Calculated properties

| Compound | System | Method | Remark | Result |
|---|---|---|---|---|
| the reaction Al(CH3CH(CH2)CH3)(iPr-amd)* → Al(CH3CH(CH2)CH3)* + iPr-amd* on Al-terminated θ-CuAl2(001) | iPr-amd: N,N'-diisopropylacetamidinate | r²SCAN+rVV10//rev-vdW-DF2 | this method puts whole depositions too far uphill | energy of reaction with all species adsorbed separately 0.04 eV |
| gas-phase dissociation Sn(OH)(Me-amd) → Sn(OH) + Me-amd | Me-amd: N,N'-dimethylacetamidinato | ωB97M-V//ωB97X-D3(BJ) | not checked against measurements | BDE(0 K) 3.48 eV |
| gaseous WS3⁺ | doublet, cation of: tungsten trisulfide | ωB97X-D3(BJ) | - | vibrational wavenumber in the harmonic approximation (mode 1 out of 6, lowest first) 89 1/cm; vibrational wavenumber in the harmonic approximation (mode 2 out of 6, lowest first) 95 1/cm; vibrational wavenumber in the harmonic approximation (mode 3 out of 6, lowest first) 180 1/cm; vibrational wavenumber in the harmonic approximation (mode 4 out of 6, lowest first) 400 1/cm; vibrational wavenumber in the harmonic approximation (mode 5 out of 6, lowest first) 409 1/cm; vibrational wavenumber in the harmonic approximation (mode 6 out of 6, lowest first) 590 1/cm |
| amorphous Si3N4 surface with 4.3 NH2 nm⁻² and 4.3 NH nm⁻² | reaction N-H* + SiH4 → N-SiH3* + H2, 1.16 nm² of surface per supercell | ωB97M-V//r²SCAN+rVV10 with a CCSD(T) cluster correction | not checked against measurements; its edge-sharing tetrahedra may be unusually reactive; one patch of a glass that a learned potential made; the slab has a lower form | ΔE_rxn (separated reactants → adsorbed products) -0.73 eV; overall energy change of reaction from isolated reactants to isolated products -0.63 eV; reaction energy for desorption of the gaseous product 0.10 eV |
| interstitial Cl in amorphous In-Zn oxide (In:Zn = 1:1) | at a site where it rests at charge -1 as a chloride ion, with Cl bonded to Zn at 2.33 Å, Zn at 2.48 Å, Zn at 2.48 Å, In at 2.90 Å, Fermi level at the conduction band minimum, against ½Cl2 | HISS | a learned potential made the glass; not checked against measurements; one site in one model; includes a lasting rearrangement of the glass | formation energy of the defect in the -1 charge state -0.82 eV |
| Ru(0001) (clean surface) | bis(acetylacetonato)dicarbonylruthenium adsorbed on a full inhibitor layer of aniline (bound by aniline → C6H6N* + ½ H2; 1.9 per nm²), less one molecule per cell,, 1.57 nm² of surface per supercell | transition-state theory on optB88-vdW//r²SCAN+rVV10 | not checked against measurements; with estimated vibrations | Arrhenius parameter Ea of molecular desorption at 250 °C 2.73 eV; common logarithm of k_des in s⁻¹ for the molecularly adsorbed species leaving intact at 150 °C -12.2; common logarithm of k_des in s⁻¹ for the molecularly adsorbed species leaving intact at 250 °C -5.9; common logarithm of k_des in s⁻¹ for the molecularly adsorbed species leaving intact at 350 °C -1.7 |
| gaseous CClBr2 | name: dibromochloromethyl radical | ωB97X-D3(BJ) | - | Hirshfeld partial charge on carbon -0.07 e; Hirshfeld partial charge on chlorine 0.01 e; Hirshfeld net atomic charge on each bromine 0.03 e; Hirshfeld spin population on the C atom 0.60; Hirshfeld spin population on the Cl atom 0.14; Hirshfeld Nα − Nβ for each Br atom 0.13 |
| gas-phase dissociative ionization e⁻ + SiMe2(NC4H8) → SiMe(NC4H8)⁺ + CH3 + 2 e⁻ | ligand: pyrrolidino | CCSD(T)//ωB97X-D3(BJ) | not checked against measurements | thermochemical onset at 0 K 9.47 eV |